According to PET-OMat-S (machine-learned potential), Ge2Bi2Te5 (space group Cm) has a minimum optical phonon frequency ω_min at the Γ point (imaginary modes negative) of -70.13 cm-1.
According to GGA-PBE, ordered In0.5Ga0.5N (space group P-4m2) has a minimum optical phonon frequency ω_min at the Γ point (imaginary modes negative) of 143.4 cm-1.
According to GGA-PBEsol, MoSiC2 (space group R3m) has a minimum optical phonon frequency ω_min at the Γ point (imaginary modes negative) of 134.9 cm-1.
At the PET-OMat-S (machine-learned potential) level, HgZn4S5 (space group R3m) shows a minimum optical phonon frequency ω_min at the Γ point (imaginary modes negative) of 31.11 cm-1.
According to GGA-PBEsol, LaYAl2O6 (space group R32) (under biaxial strain of -2.4% in the (0001) plane) has a minimum optical phonon frequency ω_min at the Γ point (imaginary modes negative) of -117.0 cm-1, an average ε∞ of 4.528, an isotropically averaged refractive index n(λ → ∞) of 2.128 and a birefringence (ne − no) of -0.025.
According to GGA-PBEsol, HfTeF2 (space group P4/mmm) (under biaxial strain of +1% in the (001) plane) has a minimum optical phonon frequency ω_min at the Γ point (imaginary modes negative) of -82.14 cm-1.
According to GGA-PBEsol, Al3PAsSb (space group Cm) (under biaxial strain of +3% in the (001) plane) has a minimum optical phonon frequency ω_min at the Γ point (imaginary modes negative) of 78.60 cm-1.
According to GGA-PBEsol, a sheet of ZrNCl (+1.5% uniaxial strain in its plane, at right angles to a shortest lattice vector) has a minimum optical phonon frequency ω_min at the Γ point (imaginary modes negative) of 121.2 cm-1.
At the PET-OMAD-S (machine-learned potential) level, TaVN2 (space group P-6m2) (under biaxial strain of -1% in the (0001) plane) shows a minimum optical phonon frequency ω_min at the Γ point (imaginary modes negative) of 217.1 cm-1.
At the GFN1-xTB (tight binding) level, TaSi5C6 (space group P3m1) shows a minimum optical phonon frequency ω_min at the Γ point (imaginary modes negative) of 63.97 cm-1.
At the EAM (force field) level, tetrataenite (NiFe) (at 9 GPa) shows a minimum optical phonon frequency ω_min at the Γ point (imaginary modes negative) of 222.9 cm-1.
According to SevenNet-l3i5 (machine-learned potential), CaBe2CS (space group P3m1) (under biaxial strain of +3.6% in the (0001) plane) has a minimum optical phonon frequency ω_min at the Γ point (imaginary modes negative) of 158.0 cm-1.
According to GGA-PBE, CoNiSi (space group F-43m) (fixed PtNiSi cell) has a minimum optical phonon frequency ω_min at the Γ point (imaginary modes negative) of 157.1 cm-1.
According to GGA-PBEsol, β-Si3N4 (at 4 GPa) has a minimum optical phonon frequency ω_min at the Γ point (imaginary modes negative) of 170.7 cm-1.
At the GGA-PBE level, HfSiC2 (space group R3m) (under biaxial strain of +1.5% in the (0001) plane) shows a minimum optical phonon frequency ω_min at the Γ point (imaginary modes negative) of 137.9 cm-1, an average ε∞ of 11.57 and an isotropically averaged refractive index n(λ → ∞) of 3.402.
According to PET-OMat-S (machine-learned potential), Li3NbS4 (space group P-43m) (+0.75% biaxial strain in the (001) plane) has a minimum optical phonon frequency ω_min at the Γ point (imaginary modes negative) of 93.96 cm-1.
At the PET-OMat-S+D3(BJ) (machine-learned potential) level, MgB2I8 (space group P-3m1) shows a minimum optical phonon frequency ω_min at the Γ point (imaginary modes negative) of -38.82 cm-1.
At the LAK level, NiCu2 (space group Fm-3m) (remark: doubtful: differences from other cells or methods may come from unequal k-meshes, smearings or other settings) shows a minimum optical phonon frequency ω_min at the Γ point (imaginary modes negative) of 205.7 cm-1.
According to GGA-PBE, LuSc3Ga2Al2O12 (space group R3) (-1.2% uniaxial deformation along [0001]) has a minimum optical phonon frequency ω_min at the Γ point (imaginary modes negative) of 115.7 cm-1.
According to r²SCAN, a sheet of MoSe2 (+2% biaxial strain in its plane) has a minimum optical phonon frequency ω_min at the Γ point (imaginary modes negative) of 163.8 cm-1.
According to PET-OMat-S (machine-learned potential), ordered Ta0.25Nb0.75 (space group Fm-3m) has a minimum optical phonon frequency ω_min at the Γ point (imaginary modes negative) of 128.7 cm-1.
At the GGA-PBEsol level, Pb2ZrTiO6 (space group P4/mmm) shows a minimum optical phonon frequency ω_min at the Γ point (imaginary modes negative) of -255.1 cm-1.
At the r2SCAN+D3(BJ)-ATM level, a sheet of AlN shows a minimum optical phonon frequency ω_min at the Γ point (imaginary modes negative) of 440.0 cm-1.
According to MACE-MPA-0 (machine-learned potential), Ni2GeNb (space group Pmmn) has a minimum optical phonon frequency ω_min at the Γ point (imaginary modes negative) of 71.19 cm-1.
At the PET-MAD-S 1.6+D3(BJ) (machine-learned potential) level, CaHgF2I2 (space group R-3m) shows a minimum optical phonon frequency ω_min at the Γ point (imaginary modes negative) of -32.13 cm-1.
At the PET-MAD-S 1.6 (machine-learned potential) level, PbSi3C4 (space group Amm2) shows a minimum optical phonon frequency ω_min at the Γ point (imaginary modes negative) of 122.5 cm-1.
According to MACE-MPA-0 (machine-learned potential), ordered Sb0.5As2.5Ga2 (space group Cm) has a minimum optical phonon frequency ω_min at the Γ point (imaginary modes negative) of 17.31 cm-1.
At the SevenNet-0 (machine-learned potential) level, PdFeZn2 (space group P4/mmm) (remark: doubtful: it relaxed to a cell whose proportions differ from the given one's by over 8%) shows a minimum optical phonon frequency ω_min at the Γ point (imaginary modes negative) of 78.90 cm-1.
At the PET-OMAD-S (machine-learned potential) level, ordered In0.75Al0.25 (space group P4/mmm) shows a minimum optical phonon frequency ω_min at the Γ point (imaginary modes negative) of 31.28 cm-1.
At the GGA-PBEsol level, IrPt (space group R-3m) (+1.5% biaxial strain in the (10-10) plane) shows a minimum optical phonon frequency ω_min at the Γ point (imaginary modes negative) of 103.4 cm-1.
According to MACE-MPA-0 (machine-learned potential), FePt3Co2 (space group Pmmm) has a minimum optical phonon frequency ω_min at the Γ point (imaginary modes negative) of 41.73 cm-1.
At the SevenNet-l3i5 (machine-learned potential) level, thorium brannerite (ThTi2O6) (+2% uniaxial deformation along [001]) shows a minimum optical phonon frequency ω_min at the Γ point (imaginary modes negative) of 100.2 cm-1.